Calculated properties

[DFT (r2SCAN)] a-ZrO2 covered by Ba3Au (remark: a learned potential made the glass; this method failed a lab check: effective work function on HfO₂): effective work function = 3.58 eV
[DFT (r2SCAN)] a-Al2O3 covered by MgRu (remark: a learned potential made the glass; this method failed a lab check: effective work function on HfO₂): effective work function = 3.40 eV
[DFT (r2SCAN)] a-HfO2 covered by Rh3Hf (remark: a learned potential made the glass; this method failed a lab check: effective work function on HfO₂): effective work function = 4.29 eV
[DFT (r2SCAN)] Mg3Sr on amorphous HfSiO4 (remark: a learned potential made the glass; this method failed a lab check: effective work function on HfO₂): effective work function = 3.68 eV
[DFT (r2SCAN)] PtZr on amorphous SiO2 (remark: a learned potential made the glass): effective work function = 3.66 eV, work function of the parted electrode = 3.44 eV, unrelaxed work of separation = 1.83 J/m²
[DFT (r2SCAN)] a-Al2O3 covered by IrTa (remark: a learned potential made the glass; this method failed a lab check: effective work function on HfO₂): effective work function = 4.09 eV
[DFT (r2SCAN)] a-HfO2 covered by IrPd (remark: a learned potential made the glass; this method failed a lab check: effective work function on HfO₂): effective work function = 4.74 eV
[DFT (r2SCAN)] a-ZrO2 covered by PtTa (remark: a learned potential made the glass; this method failed a lab check: effective work function on HfO₂): effective work function = 4.17 eV
[DFT (r2SCAN)] a-Al2O3 covered by HfZr (remark: a learned potential made the glass; this method failed a lab check: effective work function on HfO₂): effective work function = 3.69 eV
[DFT (r2SCAN)] a-HfSiO4 covered by Ca3Be (remark: a learned potential made the glass; this method failed a lab check: effective work function on HfO₂): effective work function = 3.62 eV
[DFT (r2SCAN)] AuCa on amorphous Al2O3 (remark: a learned potential made the glass; this method failed a lab check: effective work function on HfO₂): effective work function = 3.34 eV
[DFT (r2SCAN)] a-Al2O3 covered by Mg3Pt (remark: a learned potential made the glass; this method failed a lab check: effective work function on HfO₂): effective work function = 3.44 eV
[DFT (r2SCAN)] a-SiO2 covered by BeLa (remark: a learned potential made the glass): effective work function = 3.30 eV, work function of the parted electrode = 2.65 eV, unrelaxed work of separation = 2.92 J/m²
[DFT (r2SCAN)] Cd on amorphous Al2O3 (remark: a learned potential made the glass; this method failed a lab check: effective work function on HfO₂): effective work function = 3.79 eV
[DFT (r2SCAN)] a-HfSiO4 covered by MoN (remark: a learned potential made the glass; this method failed a lab check: effective work function on HfO₂): effective work function = 4.40 eV
[DFT (r2SCAN)] a-Al2O3 covered by AuTi (remark: a learned potential made the glass; this method failed a lab check: effective work function on HfO₂): effective work function = 4.05 eV
[DFT (r2SCAN)] a-SiO2 covered by Pt3Re (remark: a learned potential made the glass): effective work function = 4.97 eV, work function of the parted electrode = 5.13 eV, unrelaxed work of separation = 0.551 J/m²
[DFT (r2SCAN)] Ba3Be on amorphous HfO2 (remark: a learned potential made the glass; this method failed a lab check: effective work function on HfO₂): effective work function = 3.32 eV
[DFT (r2SCAN)] a-SiO2 covered by Zn3Ba (remark: a learned potential made the glass): effective work function = 3.02 eV, work function of the parted electrode = 2.25 eV, unrelaxed work of separation = 1.59 J/m²
[DFT (r2SCAN)] a-ZrO2 covered by Pt3Ir (remark: a learned potential made the glass; this method failed a lab check: effective work function on HfO₂): effective work function = 5.05 eV
[DFT (r2SCAN)] a-ZrO2 covered by Mg (remark: a learned potential made the glass; this method failed a lab check: effective work function on HfO₂): effective work function = 3.50 eV
[DFT (r2SCAN)] a-ZrO2 covered by BePt (remark: a learned potential made the glass; this method failed a lab check: effective work function on HfO₂): effective work function = 4.15 eV
[DFT (r2SCAN)] a-Al2O3 covered by PtRh (remark: a learned potential made the glass; this method failed a lab check: effective work function on HfO₂): effective work function = 5.03 eV
[DFT (r2SCAN)] a-ZrO2 covered by MnRu (remark: a learned potential made the glass; this method failed a lab check: effective work function on HfO₂): effective work function = 4.40 eV